Computed values

| crystal | symmetry | system | theory | result |
|---|---|---|---|---|
| beryllium manganese fluoride BeMn<sub>2</sub>F<sub>6</sub> | Pnma | double counting: following, bands: r2scan, kelvin: 600 | r2SCAN+DMFT at 600 K | percentage of magnetic-ion-derived states at the poorer edge of the DMFT gap E<sub>g</sub>, reported as 0 if E<sub>g</sub> is zero or set by a wide band 89 % |
| Mg2FeScMo2O8 | Pmma | - | HSE06 | ΔH<sub>f</sub> -2.38 eV/atom |
| LiAlHO | Pm | - | r2SCAN+rVV10 | cell volume per atom 11.7 Å^3/atom |
| NdCrAsO | P4/nmm | - | r2SCAN | ΔH<sub>f</sub> -1.96 eV/atom |
| GeSiO4 | I-4 | - | r2SCAN | shear modulus G 25 GPa; E-modulus 58 GPa |
| calcium manganese oxide CaMn<sub>3</sub>O<sub>4</sub> | Pmn2<sub>1</sub> | - | r2SCAN | decomposition energy (negative if stable) 48 meV atom⁻¹ |
| Ga<sub>2</sub>SiS<sub>5</sub> | I222 | - | r2SCAN+rVV10 | ρ 3.23 g/cc; decomposition energy (negative if stable) 14 meV atom⁻¹; cohesive energy 4.06 eV/atom |
| MnAl2 | C2/c | - | r2SCAN | ρ 4.25 g/cc; decomposition energy (negative if stable) 41 meV atom⁻¹; cohesive energy 3.69 eV/atom; N(E<sub>F</sub>) 0.40 per eV per atom |
| B17C5 | P1 | - | r2SCAN | ΔH<sub>f</sub> -0.10 eV/atom |
| chromium tin selenide Cr<sub>2</sub>SnSe<sub>5</sub> | C2/m | - | r2SCAN+rVV10 | ΔH<sub>f</sub> -0.68 eV/atom |
| manganese molybdenum fluoride Mn<sub>2</sub>MoF<sub>7</sub> | C222<sub>1</sub> | - | r2SCAN+U | total magnetic moment per atom 0.00 Bohr magnetons per atom |
| lead magnesium oxide PbMgO<sub>3</sub> | R3c | - | HSE06 | computed smallest direct gap 2.10 eV |
| Ba2CaRuSb3 | P21/m | - | r2SCAN | cell volume per atom 34.3 Å^3/atom |
| silver zinc indium selenide AgZn<sub>2</sub>InSe<sub>4</sub> | I-4 | - | r2SCAN+rVV10 | ΔH<sub>f</sub> -0.65 eV/atom |
| bismuth tin oxide Bi<sub>2</sub>SnO<sub>4</sub> | P1 | - | r2SCAN+rVV10 | ΔH<sub>f</sub> -1.43 eV/atom |
| Mn-Cu compound Mn<sub>3</sub>Cu<sub>2</sub> | I4/mmm | (102)-oriented surface | r2SCAN | surface energy σ 1.97 J m-2 |
| SrMnGeO<sub>5</sub> | P4<sub>3</sub> | - | r2SCAN+U | ΔH<sub>f</sub> -2.35 eV/atom |
| barium yttrium molybdenum oxide BaY<sub>2</sub>Mo<sub>4</sub>O<sub>16</sub> | C2/c | - | HSE06 | computed smallest direct gap 4.71 eV |
| La<sub>4</sub>SbO<sub>4</sub>I | Cmmm | - | r2SCAN+D4 | B<sub>0</sub> 69 GPa |
| magnesium scandium oxide Mg<sub>2</sub>Sc<sub>2</sub>O<sub>5</sub> | P6<sub>3</sub>/mmc | - | r2SCAN | total magnetic moment per atom 0.00 Bohr magnetons per atom |
| platinum selenide Pt<sub>3</sub>Se<sub>2</sub> | P2<sub>1</sub>/m | - | r2SCAN+rVV10 | ρ 13.11 g/cc; decomposition energy (negative if stable) 91 meV atom⁻¹; cohesive energy 4.99 eV/atom; N(E<sub>F</sub>) 0.63 per eV per atom |
| LiLa2Mg2Ge3 | C2/m | no spin | r2SCAN | cell volume per atom 23.5 Å^3/atom |
| β-platinum(IV) oxide | - | non-spin-polarized | r2SCAN | cell volume per atom 10.7 Å^3/atom |
| lanthanum yttrium gallium oxide LaY<sub>2</sub>GaO<sub>6</sub> | P2<sub>1</sub> | - | r2SCAN | ρ 6.16 g/cc; decomposition energy (negative if stable) 102 meV atom⁻¹; cohesive energy 6.53 eV/atom |